Relaxed structures from a DFT study of randomly placed Cl atoms on Al sites in CuAl2 (I4/mcm); 6.2 per 100 lattice sites, or 9% of the Al sites

They can include metastable forms, forms that only their symmetry keeps from distorting, and reference structures, such as a clean host or a free molecule. Many lattices were held, and may come from another functional. Learned potentials proposed many of the starting structures, and made any amorphous part.

A periodic cell (127 Al, 13 Cl and 70 Cu atoms), relaxed in PBEsol with the lattice free:
210
Lattice="-12.221 -6.1362 4.8244 -6.1089 12.2012 -4.9084 -3.1365 -9.174 -12.2263" pbc="T T T"
Cu -9.287 3.111 -15.894
Al -8.029 -1.134 -14.676
Cl -9.713 0.333 -13.694
Cu -9.238 -3.106 -13.487
Cu -12.471 -0.15 -13.519
Cu -9.266 3.216 -13.461
Al -11.354 -4.367 -13.235
Al -17.61 -3.987 -12.424
Al -13.614 -2.003 -12.38
Al -10.537 -1.402 -12.269
Al -16.431 -0.987 -12.329
Al -14.418 0.846 -12.322
Al -7.223 4.092 -12.259
Al -4.158 -7.073 -12.194
Al -8.008 -4.862 -12.195
Al -19.47 -2.083 -12.213
Al -7.097 -2 -12.224
Al -8.031 1.325 -12.213
Al -11.458 2.09 -12.166
Al -5.204 -3.937 -12.087
Cl -10.115 -6.324 -11.993
Cu -15.579 -3.037 -11.169
Cu -12.318 -6.444 -11.108
Cu -18.508 -6.068 -11.111
Cu -12.277 -0.156 -11.061
Cu -9.14 -9.273 -10.964
Cl -12.405 -3.924 -10.984
Cu -9.114 -2.996 -10.988
Cu -6.239 0.058 -11.037
Cu -9.308 3.08 -11.024
Cu -6.194 -6.088 -10.942
Al -16.693 -4.883 -9.983
Al -19.481 -3.976 -9.923
Al -17.603 -2.064 -9.917
Al -5.141 -1.953 -9.89
Al -14.448 -1.122 -9.908
Al -16.372 0.833 -9.853
Al -10.158 0.902 -9.923
Al -10.258 -11.279 -9.809
Al -7.081 -10.223 -9.776
Al -13.921 -7.647 -9.797
Al -8.194 -0.993 -9.792
Al -13.569 1.589 -9.817
Al -7.097 2.141 -9.786
Al -11.021 4.368 -9.772
Al -8.249 5.228 -9.825
Al -13.257 -10.302 -9.746
Al -11.24 -8.499 -9.726
Al -5.215 -8.18 -9.745
Al -8.114 -7.24 -9.683
Al -4.126 -5.106 -9.748
Al -7.113 -3.993 -9.685
Al -11.24 -2.178 -9.746
Al -17.309 -8.07 -9.631
Al -9.967 -5.237 -9.531
Cl -14.76 -5.682 -8.841
Cu -15.6 -2.942 -8.729
Cu -18.5 -0.024 -8.67
Cu -12.332 -12.29 -8.595
Cu -15.297 -9.303 -8.556
Cu -11.967 -6.416 -8.604
Cu -18.46 -6.05 -8.65
Cu -9.208 -3.067 -8.565
Cu -12.429 -0.381 -8.602
Cu -6.19 0.036 -8.61
Cl -11.764 2.453 -8.588
Cu -15.376 2.854 -8.592
Cu -8.996 3.158 -8.582
Cu -6.138 6.235 -8.648
Cu -9.153 -9.283 -8.536
Cu -6.143 -6.09 -8.508
Al -17.562 -4.012 -7.459
Al -13.403 -2.349 -7.486
Al -10.27 -1.112 -7.461
Al -16.489 -0.977 -7.465
Al -3.962 -0.828 -7.511
Al -8.334 0.916 -7.538
Al -17.494 2.006 -7.483
Al -5.116 2.083 -7.466
Al -6.934 4.181 -7.497
Al -14.427 -11.342 -7.365
Al -11.241 -10.248 -7.353
Al -4.094 -6.988 -7.368
Al -8.23 -5.194 -7.361
Al -11.359 -4.233 -7.378
Al -9.995 5.303 -7.377
Al -8.141 7.224 -7.405
Al -13.205 -8.417 -7.295
Al -7.137 -8.166 -7.264
Al -10.031 -7.251 -7.272
Al -2.199 -5.059 -7.343
Al -5.259 -3.927 -7.346
Al -14.463 0.792 -7.332
Al -7.245 -1.992 -7.209
Al -14.014 -4.926 -6.629
Cu -15.591 -3.094 -6.335
Cu -18.515 0.001 -6.254
Cu -12.349 -12.21 -6.183
Cu -15.333 -9.223 -6.161
Cu -12.175 -6.447 -6.179
Cu -9.388 -3.212 -6.158
Cu -3.141 -2.986 -6.163
Cu -12.5 -0.319 -6.156
Cu -5.982 0.039 -6.22
Cu -15.436 2.877 -6.179
Cu -8.765 3.325 -6.196
Cl -12.695 3.772 -6.201
Cu -12.174 6.252 -6.194
Cu -6.068 6.299 -6.23
Cu -9.14 -9.28 -6.095
Cu -6.173 -6.044 -6.09
Cu -9.223 9.157 -6.141
Al -10.314 0.38 -5.38
Al -14.604 -1.116 -5.206
Al -16.367 -5.153 -5.071
Al -11.452 -2.331 -5.089
Al -17.466 -2.024 -5.073
Al -16.445 0.946 -5.112
Al -14.424 -13.151 -4.976
Al -14.352 -7.169 -4.969
Al -10.197 -5.439 -4.982
Al -4.908 -1.774 -5.037
Cl -7.111 1.809 -5.017
Al -19.413 2.091 -5.039
Al -17.439 3.912 -4.988
Al -4.91 4.492 -5.048
Al -14.303 5.088 -5.045
Al -7.154 8.274 -4.957
Al -13.333 -10.194 -4.946
Al -11.257 -8.398 -4.93
Al -4.067 -5.017 -4.923
Al -7.496 -4.273 -4.93
Al -3.916 1.054 -4.891
Al -13.373 1.87 -4.867
Al -8.013 5.313 -4.948
Al -10.168 7.012 -4.921
Cl -10.351 2.527 -4.789
Al -8.175 -7.236 -4.72
Cl -13.167 -3.915 -4.444
Cu -15.386 -9.16 -3.76
Cu -15.39 -3.053 -3.817
Cu -15.38 3.128 -3.797
Cu -12.334 6.134 -3.77
Cu -12.19 -6.376 -3.698
Cu -6.106 -5.976 -3.69
Cu -9.554 -3.44 -3.716
Cu -3.1 -2.964 -3.702
Cu -12.416 -0.279 -3.731
Cu -5.89 0.093 -3.675
Cu -6.062 6.355 -3.735
Cu -9.263 9.086 -3.725
Cl -8.949 -0.181 -3.63
Cu -3.364 3.197 -3.626
Cl -6.682 -2.468 -3.524
Cu -8.561 3.479 -3.334
Cl -14.721 0.521 -2.808
Al -6.284 4.036 -2.777
Al -16.401 -1.072 -2.712
Al -10.609 -1.54 -2.56
Al -17.444 2.209 -2.575
Al -13.38 4.089 -2.607
Al -10.403 5.11 -2.577
Al -8.321 7.021 -2.641
Al -14.333 7.08 -2.551
Al -11.36 8.167 -2.617
Al -13.295 -8.261 -2.507
Al -10.131 -7.274 -2.477
Al -16.305 5.119 -2.512
Al -8.26 -5.258 -2.427
Al -5.04 -4.047 -2.448
Al -1.087 -2.009 -2.417
Al -3.982 -0.976 -2.365
Al -11.805 1.917 -2.386
Al -3.878 5.375 -2.404
Al -11.354 -4.266 -2.27
Al -2.168 0.934 -2.267
Al -4.903 1.834 -2.273
Al -13.27 -2.268 -2.178
Al -14.236 -5.116 -2.067
Al -7.802 1.496 -1.807
Cu -9.812 2.949 -1.358
Cu -12.191 -6.307 -1.273
Cu -9.234 -3.196 -1.258
Cu -15.422 -2.998 -1.321
Cu -15.417 3.146 -1.313
Cu -12.37 6.102 -1.348
Cu -12.232 -0.193 -1.204
Cu -6.013 -0.073 -1.179
Cu -3.045 3.095 -1.152
Al -10.194 0.847 -0.192
Al -11.704 3.944 -0.187
Al -7.133 -4.014 -0.073
Al -8.086 -1 -0.063
Al -16.252 1.088 -0.149
Al -13.46 1.877 -0.061
Al -17.458 4.094 -0.079
Al -14.273 -7.088 -0.03
Al -10.121 -5.275 -0.024
Al -5.174 -2.141 -0.022
Al -10.95 -1.899 0.016
Al -14.396 -0.899 0.018
Al -2.041 -1.051 0.137
Al -3.971 0.936 0.127
Cl -12.706 -3.469 0.961
Cu -12.206 -6.258 1.175
Cu -9.144 -3.083 1.174
Cu -12.255 -0.013 1.223
Al -10.993 -4.312 2.439
Al -13.491 -1.822 2.501
Cu -12.291 -6.069 3.614

A periodic cell (127 Al, 13 Cl and 70 Cu atoms), relaxed in PBEsol with the lattice free:
210
Lattice="-2.9241 -3.0712 -12.1788 -3.036 -15.2264 2.4313 -15.1507 3.0618 2.5694" pbc="T T T"
Cu -2.93 -3.047 -10.951
Cu -8.766 -3.119 -10.882
Cu -5.718 -6.101 -10.836
Al -8.007 -13.182 -9.89
Cl -8.435 -6.621 -9.944
Al -13.199 -4.249 -9.729
Al -4.998 -2.103 -9.692
Al -6.907 -10.173 -9.621
Al -4.961 -8.186 -9.596
Al -3.786 -5.11 -9.624
Al -6.771 -4.038 -9.565
Al -14.162 -0.844 -9.619
Al -9.899 -11.395 -9.521
Al -10.947 -8.151 -9.521
Al -10.047 -4.95 -9.534
Cu -11.991 -12.323 -8.477
Cu -5.93 -12.153 -8.468
Cu -14.952 -9.047 -8.458
Cu -2.927 -3.001 -8.488
Cu -8.981 -15.292 -8.448
Cu -9.027 -9.261 -8.404
Cu -11.971 -6.084 -8.427
Cu -5.814 -6.088 -8.398
Cu -8.884 -3.104 -8.435
Cu -14.996 -2.994 -8.417
Cu -18.06 -6.152 -8.344
Cl -6.677 -14.486 -7.747
Al -20.179 -11.412 -7.47
Al -14.002 -11.185 -7.452
Al -10.028 -1.036 -7.445
Al -13.024 -14.315 -7.252
Al -4.94 -4.005 -7.265
Al -6.902 -2.093 -7.257
Al -12.932 -1.975 -7.267
Al -11.066 -16.256 -7.235
Al -19.178 -14.204 -7.232
Al -9.998 -13.235 -7.191
Al -16.061 -13.052 -7.245
Al -8.068 -11.238 -7.188
Al -11.061 -10.226 -7.248
Al -5.027 -10.073 -7.246
Al -12.872 -8.224 -7.243
Al -6.982 -8.117 -7.234
Al -16.171 -7.26 -7.24
Al -3.831 -7.058 -7.226
Al -7.932 -5.114 -7.2
Al -13.701 -4.734 -7.189
Al -16.022 -0.937 -7.152
Al -9.851 -7.036 -7.128
Al -17.046 -4.044 -7.13
Al -10.959 -3.884 -7.13
Al -19.095 -8.141 -7.012
Cl -17.437 -9.939 -6.937
Cu -15.12 -15.121 -6.079
Cu -12.076 -12.226 -6.066
Cu -15.138 -9.34 -6.053
Cu -12.02 0.06 -6.102
Cu -9.102 -15.275 -6.009
Cu -18.217 -12.165 -6.041
Cu -6.026 -12.062 -6.012
Cu -9.037 -9.134 -6.007
Cu -5.881 -6.113 -6.004
Cu -11.819 -5.979 -6.016
Cu -15.019 -2.97 -5.976
Cu -8.894 -2.981 -5.993
Cu -2.881 -3.042 -5.994
Cu -18.069 -6.11 -5.902
Cl -14.631 -6.389 -5.709
Al -5.131 -2.135 -5.033
Al -7.003 -16.21 -4.854
Al -17.197 -14.221 -4.947
Al -5.19 -14.193 -4.859
Al -14.118 -13.128 -4.867
Al -8.115 -13.126 -4.928
Al -13.032 -10.074 -4.92
Al -5.012 -8.201 -4.889
Al -11.132 -8.101 -4.874
Al -10.963 -1.942 -4.89
Al -14.069 -0.889 -4.895
Al -8.073 -0.875 -4.872
Al -11.153 -14.296 -4.805
Al -20.129 -13.215 -4.765
Al -10.014 -11.189 -4.814
Al -3.999 -11.172 -4.849
Al -6.996 -10.059 -4.815
Al -7.982 -7.055 -4.776
Al -9.84 -5.061 -4.777
Al -4.077 -4.899 -4.776
Al -6.979 -4.163 -4.81
Al -16.045 1.012 -4.787
Al -12.852 -3.847 -4.742
Al -17.081 -1.976 -4.719
Al -16.048 -11.317 -4.622
Al -19.123 -10.011 -4.563
Al -17.158 -8.103 -4.62
Al -16.282 -4.734 -4.457
Cl -2.256 -6.253 -4.067
Cu -12.078 -12.127 -3.664
Cu -11.986 -0.006 -3.684
Cu -9.052 -15.193 -3.607
Cu -18.187 -12.12 -3.599
Cu -6.068 -12.144 -3.627
Cu -2.951 -9.289 -3.63
Cu -15.151 -9.141 -3.63
Cu -9.074 -9.097 -3.604
Cu -11.965 -5.984 -3.6
Cu -9.068 -2.94 -3.579
Cu -14.946 -2.826 -3.572
Cu -5.892 -6.159 -3.54
Cu -18.123 -6.074 -3.471
Cu -3.063 -2.962 -3.519
Al -5.232 -16.089 -2.599
Al -13.093 -8.022 -2.587
Al -13.024 -14.208 -2.48
Al -7.083 -14.129 -2.494
Al -16.301 -13.357 -2.501
Al -10.033 -13.074 -2.456
Al -13.984 -11.006 -2.492
Al -6.914 -8.301 -2.476
Al -11.123 -3.938 -2.465
Cl -4.221 -0.843 -2.453
Al -4.009 -13.185 -2.421
Al -8.097 -11.193 -2.421
Al -5.023 -10.239 -2.385
Al -11.156 -10.062 -2.448
Al -17.242 -9.99 -2.413
Al -4.15 -7.485 -2.41
Al -10.139 -7.183 -2.416
Al -14.05 -4.999 -2.427
Cl -6.969 -2.776 -2.352
Al -12.966 -1.99 -2.419
Al -10.024 -0.861 -2.433
Al -16.006 -6.944 -2.333
Al -5.029 -4.149 -2.277
Al -1.059 -2.279 -2.155
Al -16.041 -0.857 -2.117
Cl -14.395 0.958 -2.009
Cl -8.556 -5.62 -1.435
Cu -9.112 -15.024 -1.205
Cu -6.028 -12.277 -1.18
Cu -12.117 -12.161 -1.221
Cu -18.357 -12.036 -1.186
Cu -2.941 -9.321 -1.215
Cu -9.063 -9.158 -1.184
Cu -15.056 -9.041 -1.244
Cu -12.048 -6.084 -1.167
Cl -2.708 -5.798 -1.168
Cu -14.993 -2.984 -1.126
Cu -9.393 -2.752 -1.082
Cu -12.088 0.016 -1.144
Cu -6.096 0.306 -1.095
Cu -5.835 -6.193 -1.044
Cu -3.085 -3.114 -1.018
Cl -15.86 -11.95 -0.619
Al -11.223 -8.278 -0.098
Al -7.688 -1.295 -0.083
Al -5.247 -14.384 -0.015
Al -11.115 -14.212 0.038
Al -13.942 -13.352 -0.017
Al -8.152 -12.977 0.045
Al -3.939 -11.359 0.004
Al -10.13 -11.167 -0.035
Al -6.977 -10.245 -0.009
Al -13.094 -10.131 0.014
Al -5.003 -8.378 0.048
Al -17.12 -8.28 0.03
Al -14.028 -7.15 0.005
Al -7.752 -7.525 0.056
Al -15.935 -5.288 0.08
Al -10.367 -4.726 0.077
Al -13.12 -4.103 0.073
Al -11.379 -2.042 0.118
Al -10.418 1.354 0.098
Al -4.931 -2.031 0.17
Al -2.088 -0.946 0.177
Al -6.927 -4.159 0.265
Al -14.21 -1.065 0.272
Al -4.061 -5.055 0.598
Cu -15.065 -9.158 1.21
Cu -12.11 -12.177 1.254
Cu -6.022 -12.244 1.257
Cu -9.026 -9.345 1.26
Cu -2.936 -9.235 1.268
Cu -6.05 -6.39 1.343
Cu -12.119 -6.088 1.289
Cu -8.962 -3.079 1.295
Cu -12.197 0.042 1.32
Cu -18.458 -12.281 1.367
Cu -14.989 -3.16 1.377
Cl -8.697 0.373 1.503
Cl -9.509 -6.616 1.599
Al -4.08 -13.348 2.313
Al -17.164 -10.271 2.313
Al -14.191 -11.17 2.413
Al -11.141 -10.035 2.41
Al -16.011 -7.188 2.424
Al -6.988 -14.196 2.539
Al -9.996 -12.917 2.492
Al -7.963 -11.191 2.522
Al -14.119 -5.232 2.462
Al -13.069 -8.111 2.572
Al -16.762 -4.517 2.606
Al -11.16 -3.933 2.598
Al -13.072 -2.057 2.649
Al -14.154 1.036 2.616
Al -16.138 -13.032 2.717
Al -15.926 -0.956 2.75
Cu -15.176 -9.252 3.624
Cu -18.292 -12.294 3.748
Cu -12.173 -11.955 3.684

A periodic cell (127 Al, 13 Cl and 70 Cu atoms), relaxed in PBEsol with the lattice free:
210
Lattice="12.1688 -6.1286 0.0314 -3.0461 -9.2648 12.3668 -2.9796 -9.0048 -12.1555" pbc="T T T"
Cu -2.925 -9.062 -11.009
Al 7.189 -14.167 -9.781
Al -0.826 -10.001 -9.801
Al 4.05 -13.072 -9.685
Al 2.114 -11.18 -9.692
Cu 6.174 -12.108 -8.564
Cu -2.92 -9.035 -8.578
Cu 3.108 -15.131 -8.452
Cu 0.069 -12.117 -8.471
Cu 3.106 -9.11 -8.484
Al -1.948 -11.045 -7.476
Al 5.195 -14.09 -7.442
Al 8.26 -13.051 -7.428
Al 7.162 -10.096 -7.384
Al 1.063 -10.013 -7.377
Al -0.819 -8.036 -7.383
Al 4.105 -11.201 -7.293
Al 7.228 -15.876 -7.236
Al 2.154 -13.099 -7.243
Al 4.647 -16.739 -7.085
Cl -3.441 -12.449 -6.384
Cu 0.021 -5.878 -6.158
Cu 6.186 -12.135 -6.108
Cu 3.173 -9.199 -6.057
Cu -2.87 -8.947 -6.126
Cu 3.099 -15.238 -5.986
Cu 0.067 -12.151 -6.042
Cu 6.373 -17.969 -5.779
Al -0.819 -9.956 -5.29
Al -2.051 -6.689 -5.28
Al 0.942 -14.337 -5.003
Al 7.11 -8.184 -5.039
Al 4.3 -7.351 -4.955
Al 4.669 -13.671 -4.874
Al -1.696 -13.472 -4.861
Al 1.88 -10.919 -4.883
Al 5.281 -10.153 -4.881
Al 7.137 -20.366 -4.839
Al 7.682 -13.689 -4.827
Al 8.115 -10.895 -4.825
Al 1.903 -17.112 -4.742
Al -0.925 -16.299 -4.741
Al 7.85 -16.305 -4.38
Cl 3.757 -18.482 -4.332
Al 4.997 -16.407 -4.318
Cu 9.313 -8.92 -3.825
Cu -2.895 -15.143 -3.562
Cl 2.938 -12.583 -3.611
Cu 6.222 -12.224 -3.568
Cu -0.004 -12.122 -3.563
Cu 3.263 -9.317 -3.571
Cu -0.48 -5.665 -3.649
Cu 2.945 -15.216 -3.497
Cl -0.204 -8.648 -3.483
Cu 6.568 -18.409 -3.416
Cl 2.455 -6.627 -3.364
Cl -2.457 -11.148 -3.141
Al 8.233 -6.887 -2.926
Al -2.303 -7.254 -2.586
Al 5.274 -20.484 -2.524
Cu 7.45 -14.26 -2.519
Cl -5.135 -15.96 -2.444
Al 5.03 -7.979 -2.367
Al 4.081 -4.965 -2.446
Al 0.985 -3.93 -2.407
Al 1.766 -19.666 -2.254
Al -1.959 -17.314 -2.32
Al 0.914 -16.243 -2.27
Al -0.819 -14.266 -2.312
Al 4.528 -10.972 -2.289
Al 4.996 -14.528 -2.174
Al 1.104 -10.182 -2.16
Al -3.594 -13.138 -2.111
Al 10.354 -10.318 -2.102
Al 6.774 -16.467 -1.85
Cl 6.894 -9.183 -1.725
Cl 3.427 -18.064 -1.218
Cu 5.922 -5.979 -1.203
Cu -0.189 -5.932 -1.186
Cu 3.022 -3.072 -1.23
Cu 3.119 -21.495 -1.102
Cu 9.09 -15.397 -1.091
Cu -2.85 -15.315 -1.057
Cu 5.987 -12.531 -1.099
Cu -0.028 -12.246 -1.09
Cl 8.509 -11.607 -1.14
Cu 3.214 -9.179 -1.119
Cu 6.425 -18.704 -1.038
Cu -0.018 -18.384 -1.018
Cu 2.928 -15.321 -1.045
Cl 2.407 -12.118 -0.673
Cl 8.929 -7.081 -0.651
Cu 10.897 -8.084 -0.131
Al 1.181 -8.196 -0.02
Al -1.564 -7.639 -0.013
Al 3.934 -7.034 0.023
Al 1.975 -5.144 -0.007
Al 7.881 -4.958 0.023
Al 1.13 -2.045 -0.016
Al 4.484 -19.779 0.107
Al 7.123 -14.445 0.143
Al 5.056 -4.032 0.085
Al 5.13 -22.518 0.193
Al 0.99 -20.436 0.249
Al -1.99 -19.375 0.239
Al -3.874 -17.416 0.193
Al -0.993 -16.4 0.208
Al 4.031 -13.483 0.244
Al -1.972 -13.275 0.206
Al -0.816 -10.254 0.191
Al 7.136 -20.642 0.331
Al 8.289 -17.485 0.275
Al 1.762 -17.183 0.268
Al 0.837 -14.429 0.259
Al 5.041 -10.395 0.332
Al 5.171 -16.333 0.365
Al -0.957 -4.22 0.455
Al 6.978 -8.439 0.6
Al 7.821 -11.04 1.112
Cu 3.019 -3.144 1.247
Cu -2.964 -9.222 1.319
Cu 3.066 -9.229 1.324
Cu 0.027 -6.264 1.296
Cu 6.073 -6.196 1.251
Cu 3.102 -21.39 1.369
Cu 6.133 -18.432 1.358
Cu 2.995 -15.41 1.394
Cu -2.961 -15.326 1.372
Cu 5.953 -12.518 1.351
Cu -0.044 -12.332 1.407
Cu 0.026 -18.422 1.46
Cu 9.228 -9.178 1.557
Al 7.126 -16.344 2.549
Al -3.958 -13.233 2.549
Al 3.885 -11.45 2.543
Al 1.042 -10.301 2.494
Al 11.287 -8.212 2.454
Al 4.878 -8.02 2.475
Al 2.084 -7.184 2.497
Al 8.302 -6.997 2.531
Al 4.004 -5.183 2.457
Al 0.989 -4.142 2.512
Al 5.216 -20.487 2.641
Al 2.107 -19.36 2.63
Al 4.021 -17.472 2.596
Al -5.001 -16.284 2.6
Al 5.096 -14.527 2.639
Al 2.017 -13.337 2.618
Al 8.165 -13.305 2.589
Al -2.044 -11.286 2.599
Al -0.89 -8.312 2.573
Al -1.983 -17.34 2.656
Al 0.926 -16.292 2.74
Al -0.935 -14.365 2.652
Al 10.092 -11.295 2.842
Cu 6.03 -12.479 3.742
Cl 6.514 -9.476 3.707
Cu 3.04 -9.278 3.732
Cu -2.99 -9.174 3.737
Cu 0.057 -6.261 3.726
Cu 6.141 -18.372 3.751
Cu 3.021 -15.385 3.817
Cu -2.977 -15.267 3.801
Cu 0 -12.295 3.818
Cu 9.395 -9.133 3.975
Al 2.126 -5.288 4.805
Al 7.101 -20.378 4.945
Al 8.183 -17.329 4.93
Al 7.077 -14.405 4.943
Al -2.098 -13.154 4.925
Al 4.79 -10.612 4.949
Al -0.922 -10.202 4.947
Al 1.03 -8.326 4.913
Al 4.039 -7.188 4.919
Al 2.174 -17.496 4.969
Al 5.114 -16.309 4.955
Al 0.953 -14.394 5.044
Al 3.923 -13.323 4.965
Al 2.018 -11.332 4.995
Al -2.007 -7.118 4.951
Al 8.26 -11.272 5.143
Al -0.981 -16.346 5.225
Cu 6.135 -18.297 6.129
Cu 6.056 -12.353 6.132
Cu -2.978 -9.139 6.147
Cu 3.043 -15.357 6.231
Cu 0.01 -12.314 6.226
Cu 3.093 -9.288 6.173
Cu 0.055 -6.37 6.173
Al -3.954 -12.974 7.228
Al 7.096 -16.177 7.288
Al 5.077 -14.335 7.334
Al 8.079 -13.232 7.273
Al -0.779 -8.413 7.265
Al -1.259 -14.107 7.449
Al 3.967 -11.426 7.409
Al -1.958 -11.173 7.386
Al 1.071 -10.336 7.445
Al 2.043 -13.315 7.461
Cu 6.072 -12.375 8.606
Cu -2.919 -9.101 8.553
Cu 3.004 -15.362 8.682
Cu -0.006 -12.319 8.671
Cu 3.057 -9.313 8.658
Al 8.349 -17.244 9.622
Al 7.188 -14.348 9.756
Al 3.991 -13.366 9.86
Al 2.02 -11.385 9.89
Al -0.918 -10.237 9.864
Cu -3.005 -9.332 11.082
